Zr2Zn (P63/mmc)
functional: MACE-MPA-0 (machine-learned potential)
E$_{f}$: -0.17 eV per atom

CdHgC4N4Se4 (I-4)
functional: PBEsol
E$_{f}$: 0.31 eV per atom

La$_{2}$Rh (Fm-3m, cubic)
functional: HSE06
E$_{f}$: -0.59 eV per atom

Ga5Al3Sb7As (Pm)
functional: LDA
remark: doubtful: it includes the strain energy of another functional's geometry
E$_{f}$: -0.15 eV per atom

Ti4CN3 (P-3m1)
functional: r²SCAN+SOC
E$_{f}$: -1.57 eV per atom

ZrNb$_{2}$WP$_{4}$ (Pmm2, orthorhombic)
functional: HSE06
E$_{f}$: -1.04 eV per atom

Hf2CoCu (Fm-3m)
functional: RPA@PBEsol
remark: doubtful: it includes the strain energy of another functional's geometry
E$_{f}$: -0.21 eV per atom

CsGeBr$_{3}$ (Pnma, orthorhombic)
functional: PET-OMat-S (machine-learned potential)
E$_{f}$: -1.23 eV per atom